* amorphous InGaZnO4, O atom (bonded to 2 In and 1 Ga; 3.11 Å from the defect) at an O vacancy (charge +2; the missing O was bonded to 1 In, 2 Ga and 1 Zn; nearest metals Ga at 2.2 Å, Ga at 2.2 Å, In at 2.3 Å, Zn at 2.7 Å and In at 3.3 Å): DFT-r2SCAN (remark: such values missed their lab check; a learned potential made the glass) C_Q(¹⁷O) 5.80 MHz, asymmetry parameter η of the electric field gradient tensor 0.33